Simulation summary

| Compound | System | Functional | Maximum restoring force F$_{max}$ on In [eV/Å] | Height gained by the indium atom at the force maximum [Å] | Exit angle relative to the surface normal as the indium breaks free [deg] | Lateral kinetic energy of the In atom as it clears the surface [eV] | Kinetic energy of the substrate when In clears the surface [eV] | Largest displacement of any substrate atom when the indium atom breaks free of the surface [Å] |
|---|---|---|---|---|---|---|---|---|
| clean InAs(110) | recoil ejection of In from the surface, 6.49 eV primary knock-on atom In, 0.72 Å deeper than the outermost atom, 3 In–As bonds to the slab, directed along the normal toward vacuum, 1.57 nm² cell, 0 K, one simulation | r2SCAN molecular dynamics | 2.11 | 1.15 | 6 | 0.02 | 0.39 | 0.80 |